Relaxed structures from a DFT study of Mo((CH3)3CN)2(N(CH3)2)2 adsorbed on Si-terminated tetragonal MoSi2(112) precovered with 3.6 I per nm²

They can include metastable forms and reference structures, such as a clean host or a free molecule. Learned potentials proposed many of the starting structures, and made any amorphous part.

A slab (I6Mo32Si80), relaxed in rev-vdW-DF2 with the first 64 atoms held:
118
Lattice="12.8556 0 0 -0.0108 12.8556 0 0 0 25" pbc="T T F"
Si 0.033 0.033 6
Si 6.461 0.033 6
Si 3.244 3.247 6
Si 9.672 3.247 6
Si 0.028 6.461 6
Si 6.456 6.461 6
Si 3.239 9.675 6
Si 9.667 9.675 6
Si 4.03 0.817 6.673
Si 10.458 0.817 6.673
Si 0.814 4.031 6.673
Si 7.242 4.031 6.673
Si 4.025 7.245 6.673
Si 10.453 7.245 6.673
Si 0.808 10.459 6.673
Si 7.236 10.459 6.673
Mo 1.63 1.631 7.321
Mo 8.058 1.631 7.321
Mo 4.841 4.845 7.321
Mo 11.269 4.845 7.321
Mo 1.624 8.059 7.321
Mo 8.052 8.059 7.321
Mo 4.836 11.273 7.321
Mo 11.263 11.273 7.321
Si 5.657 2.445 7.968
Si 12.085 2.445 7.968
Si 2.44 5.659 7.968
Si 8.868 5.659 7.968
Si 5.652 8.873 7.968
Si 12.079 8.873 7.968
Si 2.435 12.087 7.968
Si 8.863 12.087 7.968
Si 0.015 0.015 8.641
Si 6.443 0.015 8.641
Si 3.226 3.229 8.641
Si 9.654 3.229 8.641
Si 0.01 6.443 8.641
Si 6.438 6.443 8.641
Si 3.221 9.657 8.641
Si 9.649 9.657 8.641
Mo 4.042 0.829 9.289
Mo 10.47 0.829 9.289
Mo 0.826 4.043 9.289
Mo 7.253 4.043 9.289
Mo 4.037 7.257 9.289
Mo 10.465 7.257 9.289
Mo 0.82 10.471 9.289
Mo 7.248 10.471 9.289
Si 1.642 1.643 9.937
Si 8.069 1.643 9.937
Si 4.853 4.857 9.937
Si 11.281 4.857 9.937
Si 1.636 8.071 9.937
Si 8.064 8.071 9.937
Si 4.847 11.285 9.937
Si 11.275 11.285 9.937
Si 5.639 2.427 10.609
Si 12.066 2.427 10.609
Si 2.422 5.641 10.609
Si 8.85 5.641 10.609
Si 5.633 8.855 10.609
Si 12.061 8.855 10.609
Si 2.417 12.069 10.609
Si 8.845 12.069 10.609
Mo 0.017 0.022 11.251
Mo 6.441 0.015 11.252
Mo 3.226 3.23 11.251
Mo 9.662 3.228 11.253
Mo 0.012 6.449 11.251
Mo 6.436 6.443 11.252
Mo 3.221 9.658 11.251
Mo 9.657 9.655 11.253
Si 0.809 4.022 11.847
Si 0.803 10.451 11.847
Si 4.028 0.811 11.855
Si 10.451 0.815 11.856
Si 7.233 4.028 11.859
Si 4.022 7.239 11.855
Si 10.446 7.242 11.856
Si 7.229 10.455 11.859
Si 1.641 1.625 12.746
Si 11.264 4.856 12.748
Si 1.636 8.052 12.746
Si 11.259 11.283 12.748
Si 8.061 1.634 12.767
Si 4.848 4.845 12.766
Si 8.055 8.063 12.767
Si 4.841 11.274 12.767
Mo 5.631 2.415 13.131
Mo 8.837 5.63 13.132
Mo 5.625 8.844 13.131
Mo 8.833 12.057 13.132
Mo 12.047 2.41 13.168
Mo 2.41 5.624 13.153
Mo 12.043 8.837 13.168
Mo 2.403 12.053 13.153
Si 0.021 0.04 13.846
Si 6.475 0.032 13.85
Si 3.27 3.23 13.848
Si 9.67 3.251 13.848
Si 0.016 6.467 13.846
Si 6.469 6.461 13.85
Si 3.264 9.658 13.849
Si 9.665 9.678 13.848
Si 0.78 3.988 14.306
Si 0.777 10.413 14.306
Si 4.016 0.764 14.446
Si 4.013 7.189 14.446
Si 10.41 0.742 14.465
Si 7.221 3.955 14.459
Si 10.403 7.171 14.464
Si 7.213 10.386 14.459
I 3.863 0.718 16.939
I 3.862 7.143 16.939
I 10.469 0.694 16.96
I 7.173 3.92 16.952
I 10.462 7.125 16.96
I 7.163 10.352 16.952

A slab (I6Mo32Si80), relaxed in rev-vdW-DF2 with the first 64 atoms held:
118
Lattice="12.8556 0 0 -0.0108 12.8556 0 0 0 25" pbc="T T F"
Si 0.033 0.033 6
Si 6.461 0.033 6
Si 3.244 3.247 6
Si 9.672 3.247 6
Si 0.028 6.461 6
Si 6.456 6.461 6
Si 3.239 9.675 6
Si 9.667 9.675 6
Si 4.03 0.817 6.673
Si 10.458 0.817 6.673
Si 0.814 4.031 6.673
Si 7.242 4.031 6.673
Si 4.025 7.245 6.673
Si 10.453 7.245 6.673
Si 0.808 10.459 6.673
Si 7.236 10.459 6.673
Mo 1.63 1.631 7.321
Mo 8.058 1.631 7.321
Mo 4.841 4.845 7.321
Mo 11.269 4.845 7.321
Mo 1.624 8.059 7.321
Mo 8.052 8.059 7.321
Mo 4.836 11.273 7.321
Mo 11.263 11.273 7.321
Si 5.657 2.445 7.968
Si 12.085 2.445 7.968
Si 2.44 5.659 7.968
Si 8.868 5.659 7.968
Si 5.652 8.873 7.968
Si 12.079 8.873 7.968
Si 2.435 12.087 7.968
Si 8.863 12.087 7.968
Si 0.015 0.015 8.641
Si 6.443 0.015 8.641
Si 3.226 3.229 8.641
Si 9.654 3.229 8.641
Si 0.01 6.443 8.641
Si 6.438 6.443 8.641
Si 3.221 9.657 8.641
Si 9.649 9.657 8.641
Mo 4.042 0.829 9.289
Mo 10.47 0.829 9.289
Mo 0.826 4.043 9.289
Mo 7.253 4.043 9.289
Mo 4.037 7.257 9.289
Mo 10.465 7.257 9.289
Mo 0.82 10.471 9.289
Mo 7.248 10.471 9.289
Si 1.642 1.643 9.937
Si 8.069 1.643 9.937
Si 4.853 4.857 9.937
Si 11.281 4.857 9.937
Si 1.636 8.071 9.937
Si 8.064 8.071 9.937
Si 4.847 11.285 9.937
Si 11.275 11.285 9.937
Si 5.639 2.427 10.609
Si 12.066 2.427 10.609
Si 2.422 5.641 10.609
Si 8.85 5.641 10.609
Si 5.633 8.855 10.609
Si 12.061 8.855 10.609
Si 2.417 12.069 10.609
Si 8.845 12.069 10.609
Mo 3.229 3.229 11.25
Mo 9.648 9.66 11.25
Mo 0.021 0.015 11.252
Mo 6.444 0.016 11.253
Mo 9.653 3.227 11.252
Mo 0.011 6.444 11.253
Mo 6.438 6.449 11.252
Mo 3.227 9.662 11.255
Si 4.024 0.811 11.849
Si 7.23 10.454 11.848
Si 10.448 0.814 11.855
Si 0.809 4.028 11.859
Si 7.237 4.022 11.855
Si 4.022 7.238 11.857
Si 10.45 7.24 11.859
Si 0.799 10.457 11.858
Si 1.62 1.642 12.741
Si 8.064 8.047 12.739
Si 4.836 11.272 12.724
Si 8.064 1.634 12.782
Si 4.849 4.85 12.772
Si 11.271 4.846 12.76
Si 1.631 8.062 12.768
Si 11.273 11.277 12.773
Mo 5.624 2.415 13.15
Mo 12.055 2.419 13.131
Mo 2.412 5.631 13.133
Mo 8.841 5.628 13.132
Mo 12.052 8.841 13.132
Mo 8.835 12.052 13.149
Mo 5.617 8.833 13.167
Mo 2.395 12.051 13.166
Si 0.042 0.031 13.847
Si 9.687 3.247 13.85
Si 3.23 3.273 13.848
Si 6.467 6.451 13.847
Si 3.244 9.661 13.847
Si 9.7 9.654 13.848
Si 6.464 0.028 13.856
Si 0.039 6.465 13.852
Si 3.977 0.792 14.307
Si 7.236 10.381 14.306
Si 10.473 0.729 14.448
Si 7.224 3.975 14.449
Si 0.759 3.992 14.455
Si 3.985 7.163 14.468
Si 10.434 7.168 14.456
Si 0.816 10.325 14.468
I 10.368 0.66 16.94
I 0.754 3.891 16.949
I 7.14 3.888 16.941
I 10.335 7.164 16.95
I 4.003 7.165 16.962
I 0.795 10.37 16.961

A slab (I6Mo32Si80), relaxed in rev-vdW-DF2 with the first 64 atoms held:
118
Lattice="12.8556 0 0 -0.0108 12.8556 0 0 0 25" pbc="T T F"
Si 0.033 0.033 6
Si 6.461 0.033 6
Si 3.244 3.247 6
Si 9.672 3.247 6
Si 0.028 6.461 6
Si 6.456 6.461 6
Si 3.239 9.675 6
Si 9.667 9.675 6
Si 4.03 0.817 6.673
Si 10.458 0.817 6.673
Si 0.814 4.031 6.673
Si 7.242 4.031 6.673
Si 4.025 7.245 6.673
Si 10.453 7.245 6.673
Si 0.808 10.459 6.673
Si 7.236 10.459 6.673
Mo 1.63 1.631 7.321
Mo 8.058 1.631 7.321
Mo 4.841 4.845 7.321
Mo 11.269 4.845 7.321
Mo 1.624 8.059 7.321
Mo 8.052 8.059 7.321
Mo 4.836 11.273 7.321
Mo 11.263 11.273 7.321
Si 5.657 2.445 7.968
Si 12.085 2.445 7.968
Si 2.44 5.659 7.968
Si 8.868 5.659 7.968
Si 5.652 8.873 7.968
Si 12.079 8.873 7.968
Si 2.435 12.087 7.968
Si 8.863 12.087 7.968
Si 0.015 0.015 8.641
Si 6.443 0.015 8.641
Si 3.226 3.229 8.641
Si 9.654 3.229 8.641
Si 0.01 6.443 8.641
Si 6.438 6.443 8.641
Si 3.221 9.657 8.641
Si 9.649 9.657 8.641
Mo 4.042 0.829 9.289
Mo 10.47 0.829 9.289
Mo 0.826 4.043 9.289
Mo 7.253 4.043 9.289
Mo 4.037 7.257 9.289
Mo 10.465 7.257 9.289
Mo 0.82 10.471 9.289
Mo 7.248 10.471 9.289
Si 1.642 1.643 9.937
Si 8.069 1.643 9.937
Si 4.853 4.857 9.937
Si 11.281 4.857 9.937
Si 1.636 8.071 9.937
Si 8.064 8.071 9.937
Si 4.847 11.285 9.937
Si 11.275 11.285 9.937
Si 5.639 2.427 10.609
Si 12.066 2.427 10.609
Si 2.422 5.641 10.609
Si 8.85 5.641 10.609
Si 5.633 8.855 10.609
Si 12.061 8.855 10.609
Si 2.417 12.069 10.609
Si 8.845 12.069 10.609
Mo 0.015 0.018 11.252
Mo 6.45 0.013 11.252
Mo 3.224 3.236 11.252
Mo 9.656 3.23 11.252
Mo 0.017 6.441 11.252
Mo 6.438 6.445 11.252
Mo 3.223 9.657 11.252
Mo 9.646 9.664 11.252
Si 10.453 0.812 11.848
Si 4.02 7.24 11.848
Si 4.023 0.809 11.857
Si 0.81 4.027 11.854
Si 7.237 4.026 11.857
Si 10.445 7.237 11.857
Si 0.803 10.454 11.857
Si 7.233 10.455 11.854
Si 8.05 1.638 12.742
Si 4.848 4.838 12.741
Si 1.617 8.066 12.742
Si 11.271 11.266 12.741
Si 1.635 1.637 12.773
Si 11.274 4.85 12.773
Si 8.057 8.064 12.773
Si 4.84 11.278 12.773
Mo 5.626 2.414 13.13
Mo 8.84 5.631 13.128
Mo 12.049 8.842 13.13
Mo 2.407 12.059 13.128
Mo 12.053 2.413 13.156
Mo 2.405 5.624 13.169
Mo 5.619 8.841 13.155
Mo 8.828 12.052 13.169
Si 0.058 0.016 13.85
Si 6.451 0.045 13.847
Si 3.255 3.238 13.847
Si 9.655 3.271 13.849
Si 6.48 6.443 13.85
Si 0.018 6.472 13.847
Si 3.221 9.699 13.849
Si 9.678 9.666 13.847
Si 10.423 0.78 14.304
Si 3.99 7.208 14.304
Si 3.978 0.768 14.459
Si 0.766 3.986 14.457
Si 7.195 3.983 14.453
Si 10.4 7.196 14.459
Si 0.762 10.411 14.453
Si 7.188 10.414 14.457
I 7.136 3.921 16.949
I 0.727 3.952 16.95
I 0.702 10.349 16.949
I 7.149 10.38 16.95
I 3.928 0.722 16.951
I 10.35 7.149 16.951

A slab (I6Mo32Si80), relaxed in rev-vdW-DF2 with the first 64 atoms held:
118
Lattice="12.8556 0 0 -0.0108 12.8556 0 0 0 25" pbc="T T F"
Si 0.033 0.033 6
Si 6.461 0.033 6
Si 3.244 3.247 6
Si 9.672 3.247 6
Si 0.028 6.461 6
Si 6.456 6.461 6
Si 3.239 9.675 6
Si 9.667 9.675 6
Si 4.03 0.817 6.673
Si 10.458 0.817 6.673
Si 0.814 4.031 6.673
Si 7.242 4.031 6.673
Si 4.025 7.245 6.673
Si 10.453 7.245 6.673
Si 0.808 10.459 6.673
Si 7.236 10.459 6.673
Mo 1.63 1.631 7.321
Mo 8.058 1.631 7.321
Mo 4.841 4.845 7.321
Mo 11.269 4.845 7.321
Mo 1.624 8.059 7.321
Mo 8.052 8.059 7.321
Mo 4.836 11.273 7.321
Mo 11.263 11.273 7.321
Si 5.657 2.445 7.968
Si 12.085 2.445 7.968
Si 2.44 5.659 7.968
Si 8.868 5.659 7.968
Si 5.652 8.873 7.968
Si 12.079 8.873 7.968
Si 2.435 12.087 7.968
Si 8.863 12.087 7.968
Si 0.015 0.015 8.641
Si 6.443 0.015 8.641
Si 3.226 3.229 8.641
Si 9.654 3.229 8.641
Si 0.01 6.443 8.641
Si 6.438 6.443 8.641
Si 3.221 9.657 8.641
Si 9.649 9.657 8.641
Mo 4.042 0.829 9.289
Mo 10.47 0.829 9.289
Mo 0.826 4.043 9.289
Mo 7.253 4.043 9.289
Mo 4.037 7.257 9.289
Mo 10.465 7.257 9.289
Mo 0.82 10.471 9.289
Mo 7.248 10.471 9.289
Si 1.642 1.643 9.937
Si 8.069 1.643 9.937
Si 4.853 4.857 9.937
Si 11.281 4.857 9.937
Si 1.636 8.071 9.937
Si 8.064 8.071 9.937
Si 4.847 11.285 9.937
Si 11.275 11.285 9.937
Si 5.639 2.427 10.609
Si 12.066 2.427 10.609
Si 2.422 5.641 10.609
Si 8.85 5.641 10.609
Si 5.633 8.855 10.609
Si 12.061 8.855 10.609
Si 2.417 12.069 10.609
Si 8.845 12.069 10.609
Mo 3.229 3.229 11.25
Mo 0.021 0.015 11.252
Mo 6.444 0.016 11.252
Mo 9.653 3.227 11.252
Mo 0.01 6.444 11.253
Mo 6.437 6.449 11.252
Mo 3.227 9.663 11.255
Mo 9.648 9.66 11.25
Si 4.024 0.811 11.848
Si 7.229 10.454 11.848
Si 10.45 0.812 11.855
Si 0.808 4.028 11.859
Si 7.239 4.021 11.856
Si 4.024 7.236 11.858
Si 10.449 7.24 11.859
Si 0.8 10.457 11.857
Si 1.62 1.642 12.742
Si 8.064 8.049 12.74
Si 4.836 11.272 12.724
Si 8.061 1.637 12.782
Si 11.272 4.846 12.76
Si 4.846 4.854 12.772
Si 1.628 8.065 12.765
Si 11.269 11.28 12.773
Mo 5.622 2.417 13.149
Mo 12.054 2.418 13.131
Mo 2.409 5.633 13.132
Mo 8.842 5.628 13.131
Mo 12.052 8.843 13.132
Mo 8.833 12.053 13.15
Mo 5.616 8.833 13.166
Mo 2.396 12.05 13.166
Si 0.03 0.04 13.847
Si 3.228 3.278 13.848
Si 9.677 3.258 13.849
Si 6.458 6.465 13.847
Si 3.23 9.673 13.845
Si 9.698 9.658 13.848
Si 6.46 0.032 13.855
Si 0.035 6.468 13.851
Si 3.968 0.801 14.307
Si 7.228 10.388 14.306
Si 10.424 0.78 14.449
Si 7.175 4.024 14.449
Si 0.755 3.996 14.456
Si 3.919 7.226 14.469
Si 10.429 7.175 14.456
Si 0.761 10.384 14.469
I 10.328 0.704 16.941
I 7.099 3.926 16.941
I 0.76 3.893 16.95
I 3.954 7.215 16.961
I 10.334 7.173 16.95
I 0.75 10.416 16.962

A slab (C12H30I6Mo33N4Si80), relaxed in rev-vdW-DF2 with the first 64 atoms held:
165
Lattice="12.8556 0 0 -0.0108 12.8556 0 0 0 30" pbc="T T F"
Si 0.033 0.033 6
Si 6.461 0.033 6
Si 3.244 3.247 6
Si 9.672 3.247 6
Si 0.028 6.461 6
Si 6.456 6.461 6
Si 3.239 9.675 6
Si 9.667 9.675 6
Si 4.03 0.817 6.673
Si 10.458 0.817 6.673
Si 0.814 4.031 6.673
Si 7.242 4.031 6.673
Si 4.025 7.245 6.673
Si 10.453 7.245 6.673
Si 0.808 10.459 6.673
Si 7.236 10.459 6.673
Mo 1.63 1.631 7.321
Mo 8.058 1.631 7.321
Mo 4.841 4.845 7.321
Mo 11.269 4.845 7.321
Mo 1.624 8.059 7.321
Mo 8.052 8.059 7.321
Mo 4.836 11.273 7.321
Mo 11.263 11.273 7.321
Si 5.657 2.445 7.968
Si 12.085 2.445 7.968
Si 2.44 5.659 7.968
Si 8.868 5.659 7.968
Si 5.652 8.873 7.968
Si 12.079 8.873 7.968
Si 2.435 12.087 7.968
Si 8.863 12.087 7.968
Si 0.015 0.015 8.641
Si 6.443 0.015 8.641
Si 3.226 3.229 8.641
Si 9.654 3.229 8.641
Si 0.01 6.443 8.641
Si 6.438 6.443 8.641
Si 3.221 9.657 8.641
Si 9.649 9.657 8.641
Mo 4.042 0.829 9.289
Mo 10.47 0.829 9.289
Mo 0.826 4.043 9.289
Mo 7.253 4.043 9.289
Mo 4.037 7.257 9.289
Mo 10.465 7.257 9.289
Mo 0.82 10.471 9.289
Mo 7.248 10.471 9.289
Si 1.642 1.643 9.937
Si 8.069 1.643 9.937
Si 4.853 4.857 9.937
Si 11.281 4.857 9.937
Si 1.636 8.071 9.937
Si 8.064 8.071 9.937
Si 4.847 11.285 9.937
Si 11.275 11.285 9.937
Si 5.639 2.427 10.609
Si 12.066 2.427 10.609
Si 2.422 5.641 10.609
Si 8.85 5.641 10.609
Si 5.633 8.855 10.609
Si 12.061 8.855 10.609
Si 2.417 12.069 10.609
Si 8.845 12.069 10.609
Mo 0.024 0.011 11.246
Mo 3.229 3.233 11.238
Mo 9.668 3.225 11.236
Mo 6.447 0.006 11.256
Mo 0.006 6.465 11.269
Mo 6.438 6.456 11.267
Mo 3.221 9.661 11.282
Mo 9.666 9.654 11.257
Si 7.24 4.018 11.848
Si 0.778 10.482 11.824
Si 4.039 0.818 11.859
Si 10.452 0.806 11.857
Si 0.814 4.022 11.852
Si 4.016 7.249 11.855
Si 10.433 7.254 11.856
Si 7.237 10.441 11.857
Si 1.641 1.645 12.73
Si 4.86 4.83 12.711
Si 11.276 4.821 12.698
Si 1.638 8.039 12.742
Si 4.846 11.281 12.719
Si 8.078 1.628 12.759
Si 8.061 8.037 12.774
Si 11.273 11.277 12.774
Mo 5.631 2.418 13.117
Mo 12.064 2.406 13.129
Mo 2.414 5.615 13.137
Mo 8.835 5.588 13.119
Mo 8.835 12.059 13.137
Mo 5.626 8.832 13.232
Mo 2.426 12.086 13.163
Mo 12.023 8.831 13.266
Si 0.077 0.035 13.842
Si 6.455 0.044 13.838
Si 9.741 3.206 13.834
Si 3.268 3.264 13.822
Si 0.08 6.397 13.848
Si 9.611 9.662 13.811
Si 6.537 6.41 13.875
Si 3.35 9.653 13.892
Si 1.084 10.254 14.229
Si 7.394 3.736 14.428
Si 0.817 3.893 14.449
Si 10.567 6.839 14.414
Si 4.207 6.939 14.384
Si 7.152 10.438 14.432
Si 10.566 0.605 14.45
Si 3.942 0.901 14.457
I 12.455 9.462 16.143
N 4.221 7.072 16.257
N 7.129 10.384 16.313
H 4.167 4.934 16.372
H 2.215 6.362 16.393
H 2.382 8.146 16.365
H 8.685 8.928 16.511
H 9.24 10.644 16.479
H 5.8 5.654 16.573
H 5.85 12.073 16.594
H 7.608 12.444 16.62
C 2.82 7.215 16.742
Mo 5.515 8.838 16.712
C 4.735 5.78 16.8
C 8.456 9.952 16.832
I 4.124 1.665 16.927
I 7.789 3.294 16.909
C 6.834 11.713 16.915
H 2.961 12.029 16.922
I 10.795 0.493 16.992
I 0.704 3.84 16.974
I 10.455 6.577 16.954
H 1.686 10.825 17.194
N 4.273 9.842 17.421
C 2.458 11.427 17.683
H 2.82 7.22 17.84
H 4.595 5.772 17.892
H 8.436 9.986 17.927
N 6.372 8.041 18.019
H 6.842 11.621 18.011
C 3.445 10.515 18.421
H 1.964 12.111 18.391
H 8.025 6.022 18.468
H 1.892 8.987 18.638
H 4.823 12.169 18.805
H 6.443 5.425 19.016
C 7.26 6.12 19.247
C 6.758 7.569 19.343
H 8.803 8.35 19.272
C 2.631 9.509 19.257
C 4.359 11.338 19.348
H 3.267 8.772 19.759
H 5.144 10.709 19.791
H 4.714 7.064 19.916
C 7.896 8.456 19.883
H 7.595 9.513 19.914
H 2.083 10.074 20.025
H 7.699 5.822 20.211
H 3.751 11.764 20.16
C 5.568 7.634 20.309
H 5.256 8.671 20.486
H 8.133 8.134 20.907
H 5.859 7.191 21.273

A slab (C12H30I6Mo33N4Si80), relaxed in rev-vdW-DF2 with the first 64 atoms held:
165
Lattice="12.8556 0 0 -0.0108 12.8556 0 0 0 30" pbc="T T F"
Si 0.033 0.033 6
Si 6.461 0.033 6
Si 3.244 3.247 6
Si 9.672 3.247 6
Si 0.028 6.461 6
Si 6.456 6.461 6
Si 3.239 9.675 6
Si 9.667 9.675 6
Si 4.03 0.817 6.673
Si 10.458 0.817 6.673
Si 0.814 4.031 6.673
Si 7.242 4.031 6.673
Si 4.025 7.245 6.673
Si 10.453 7.245 6.673
Si 0.808 10.459 6.673
Si 7.236 10.459 6.673
Mo 1.63 1.631 7.321
Mo 8.058 1.631 7.321
Mo 4.841 4.845 7.321
Mo 11.269 4.845 7.321
Mo 1.624 8.059 7.321
Mo 8.052 8.059 7.321
Mo 4.836 11.273 7.321
Mo 11.263 11.273 7.321
Si 5.657 2.445 7.968
Si 12.085 2.445 7.968
Si 2.44 5.659 7.968
Si 8.868 5.659 7.968
Si 5.652 8.873 7.968
Si 12.079 8.873 7.968
Si 2.435 12.087 7.968
Si 8.863 12.087 7.968
Si 0.015 0.015 8.641
Si 6.443 0.015 8.641
Si 3.226 3.229 8.641
Si 9.654 3.229 8.641
Si 0.01 6.443 8.641
Si 6.438 6.443 8.641
Si 3.221 9.657 8.641
Si 9.649 9.657 8.641
Mo 4.042 0.829 9.289
Mo 10.47 0.829 9.289
Mo 0.826 4.043 9.289
Mo 7.253 4.043 9.289
Mo 4.037 7.257 9.289
Mo 10.465 7.257 9.289
Mo 0.82 10.471 9.289
Mo 7.248 10.471 9.289
Si 1.642 1.643 9.937
Si 8.069 1.643 9.937
Si 4.853 4.857 9.937
Si 11.281 4.857 9.937
Si 1.636 8.071 9.937
Si 8.064 8.071 9.937
Si 4.847 11.285 9.937
Si 11.275 11.285 9.937
Si 5.639 2.427 10.609
Si 12.066 2.427 10.609
Si 2.422 5.641 10.609
Si 8.85 5.641 10.609
Si 5.633 8.855 10.609
Si 12.061 8.855 10.609
Si 2.417 12.069 10.609
Si 8.845 12.069 10.609
Mo 6.451 6.441 11.239
Mo 3.235 9.652 11.228
Mo 9.655 9.666 11.234
Mo 0.013 0.044 11.27
Mo 6.454 0.036 11.261
Mo 3.233 3.227 11.26
Mo 9.67 3.234 11.287
Mo 0.019 6.43 11.26
Si 7.23 10.44 11.838
Si 4.013 0.822 11.891
Si 10.472 0.839 11.937
Si 0.822 4.025 11.892
Si 7.192 4.093 11.852
Si 4.022 7.226 11.86
Si 10.478 7.243 11.872
Si 0.814 10.475 11.87
Si 8.097 1.526 12.614
Si 11.29 4.847 12.616
Si 11.29 11.244 12.62
Si 1.605 1.568 12.713
Si 4.856 4.854 12.749
Si 8.06 8.072 12.688
Si 4.858 11.238 12.677
Si 1.668 8.07 12.766
Mo 2.429 5.633 13.147
Mo 5.634 8.822 13.102
Mo 12.064 8.858 13.116
Mo 8.831 12.002 13.147
Mo 5.578 2.382 13.242
Mo 8.874 5.672 13.177
Mo 2.409 12.003 13.151
Mo 12.032 2.41 13.324
Si 3.221 3.193 13.791
Si 0.066 6.5 13.825
Si 3.349 9.623 13.838
Si 9.719 9.72 13.805
Si 6.557 12.819 13.838
Si 6.559 6.463 13.867
Si 7.771 3.471 14.076
Si 0.18 12.82 14.23
Si 10.046 3.675 14.356
Si 1.022 10.097 14.445
Si 7.275 10.219 14.417
Si 4.313 0.2 14.475
Si 10.595 0.268 14.54
Si 0.976 3.889 14.542
Si 4.224 6.964 14.462
Si 10.261 7.471 14.464
H 2.272 1.621 15.795
Mo 11.955 2.267 15.813
I 5.94 3.303 15.95
H 11.776 5.465 15.917
N 0.44 0.566 16.041
N 10.608 0.9 16.227
N 0.568 3.549 16.241
N 10.418 3.838 16.199
H 2.372 12.744 16.247
H 8.117 1.309 16.289
C 1.829 0.82 16.396
H 10.118 5.872 16.46
C 10.941 5.157 16.553
H 1.515 6.07 16.634
H 12.04 11.781 16.598
H 3.184 4.13 16.658
H 8.507 4.538 16.742
H 7.934 12.463 16.665
I 1.789 9.324 16.811
I 7.155 9.66 16.85
H 9.909 11.169 16.826
I 10.795 8.373 16.883
H 8.726 2.777 16.969
C 9.209 3.744 17.046
I 4.628 6.84 16.986
C -0.009 12.392 17.009
I 4.859 12.693 16.983
C 8.321 0.558 17.06
H 0.832 11.726 17.227
C 9.82 0.42 17.408
H 1.89 1.075 17.465
C 1.179 4.088 17.498
H 2.88 2.674 17.644
C 2.677 3.744 17.553
H 11.257 5.154 17.605
C 1.103 5.626 17.552
H 0.095 6.02 17.702
C 9.981 11.782 17.735
H 12.546 0.005 17.951
H 7.729 0.799 17.956
H 9.48 3.944 18.095
H 10.907 11.54 18.265
H 3.129 4.251 18.418
H 1.724 5.982 18.386
H 9.145 11.485 18.383
H 10.243 2.272 18.553
C 10.224 1.188 18.679
H 0.57 2.371 18.707
C 0.467 3.468 18.706
H 12.251 3.718 18.721
H 11.218 0.874 19.029
H 9.51 0.951 19.482
H 0.912 3.847 19.639
